Computed values

Compound & Symmetry & Case & Functional & Remark & ⁴⁷Ti quadrupolar coupling constant [MHz] \\
\hline
HfO4Zr & Pc, monoclinic & nearest-neighbor C(O)–Ti(Hf) pair, polar orthorhombic phase, Hf and Zr in alternate (001) planes, charge +1, spin 1/2, on the O site with 2 Hf and 1 Zr at a mean 2.11 Å, about C1 symmetry, nucleus: Ti with 6 O at 1.96 to 2.33 Å and 1 C at 2.02 Å, part of the defect, 2.02 Å from the atom with the most spin & DD-PBE0 on HSE06 geometries & not checked against measurements; this charge is never the stable one & -54.5 \\
antiferrodistortive O3SrTi & - & point defect Re(Ti), charge +2, spin 1/2, about C1 symmetry, nucleus: Ti with 6 O at 1.89 to 2.01 Å, 3.95 Å from the atom with the most spin & r2SCAN on HSE06 geometries & not checked against measurements; some of the distortion may be the host's own & 9.19 \\
rutile (O2Ti) & - & nearest-neighbor Mg(Ti)–Vac(O) pair, charge -1, spin 1/2, about C1 symmetry, nucleus: Ti with 6 O at 1.91 to 2.03 Å, 3.53 Å from the atom with the most spin, mean of 2 alike & DD-PBE0 on HSE06 geometries & not checked against measurements & -13.7 \\
rock salt MgO & - & nearest-neighbor Li(Mg)–Ti(Mg) pair, charge 0, spin 1/2, about Cs symmetry, nucleus: Ti with 6 O at 1.97 to 2.13 Å, part of the defect and with the most spin & DD-PBE0 on HSE06 geometries & not checked against measurements & 36.6 \\
zircon-type HfO4Si & - & nearest-neighbor Ti(Hf)–H(i) pair, charge 0, spin 1/2, about C1 symmetry, nucleus: Ti with 8 O at 2.03 to 2.33 Å, part of the defect and with the most spin & DD-PBE0 on HSE06 geometries & not checked against measurements & 71.5 \\